Compound  Case  Method  Remark  Result
clean Ru(0001)  C atom (in C8H20N2Si; bonded to N and 3 C; C-N 1.48 Å, C-C 1.53 Å) of reacted SiH2(NHtBu)2 (split into C8H21N2Si (on Ru) and H (on Ru)), coverage 0.63 per nm²  r2SCAN on r2SCAN+rVV10 geometries  other products may be lower; a charge-transfer final state, so the main line may lie higher  Bader charge of C (with the core hole, counting its charge) -0.68 e; adsorbate's gain of Bader electrons with the core hole (which overstates the charge transfer) 0.49
alpha-quartz SiO<sub>2</sub>(0001) bearing 9.7 geminal silanol groups per square nanometer  C atom (in C12H33N4Zr; bonded to 2 H, N and C; C-N 1.45 Å, C-C 1.53 Å; one of 3 alike) of reacted Zr(NEtMe)4 (turned into C12H33N4Zr (with H from the slab, on O)), coverage 0.70 per nm²  r2SCAN on r2SCAN+rVV10 geometries  other products may be lower  Bader charge of C (ground state) 0.40 e; Bader charge of C (with the core hole, counting its charge) -0.71 e; adsorbate's gain of Bader electrons with the core hole (which overstates the charge transfer) 0.08; range of the initial-state C 1s shifts over the like atoms (highest less lowest) 0.12 eV
monoclinic HfO<sub>2</sub>(-111) hydroxylated to 2.3 bridged and 2.3 terminal OH groups/nm²  C atom (in C7H11HfN; bonded to H, 2 C and Hf; one of 5 alike) of the adsorbed product of the step O-H* + O-Hf(C5H5)(NMe2)2* → (O)2Hf(C5H5)(NMe2)* + HNMe2 (earlier: HfCp(NMe2)3 binds at O-H and loses NMe2 as HNMe2), coverage 0.76 per nm²  r2SCAN on r2SCAN+rVV10 geometries  the product may have lower forms  Bader charge of C (ground state) -0.08 e; Bader charge of C (with the core hole, counting its charge) -1.27 e; adsorbate's gain of Bader electrons with the core hole (which overstates the charge transfer) 0.19; range of the initial-state C 1s shifts over the like atoms (highest less lowest) 0.23 eV
clean Mo(110)  C atom (in CH3; bonded to 3 H, and to 3 Mo of the surface) of the adsorbed product of the step AlMe3 → AlMe2* + Me*, coverage 0.89 per nm²  r2SCAN on r2SCAN+rVV10 geometries  the product may have lower forms  Bader charge of C (ground state) -0.62 e; Bader charge of C (with the core hole, counting its charge) -1.28 e; adsorbate's gain of Bader electrons with the core hole (which overstates the charge transfer) 0.62